Simulation summary

A Zn atom (bonded to 4 O; 3.02 Å from the defect) at an O vacancy (charge 0; the missing O was bonded to 1 In and 3 Zn; nearest metals Zn at 1.6 Å, In at 1.6 Å, Zn at 2.3 Å, Zn at 3.0 Å and Zn at 3.1 Å) in low-density amorphous InGaZnO₄ (4.75 g/cm³) was studied in DFT-r2SCAN (remark: not checked against measurements; a learned potential made the glass; includes a lasting rearrangement of the glass; with the core hole its sign may differ), where its initial-state Zn 1s binding-energy shift (relative to its element's mean in the defect-free film) equals 0.32 eV and its initial-state Zn 1s binding-energy shift (relative to the same atom without the defect) equals -0.31 eV.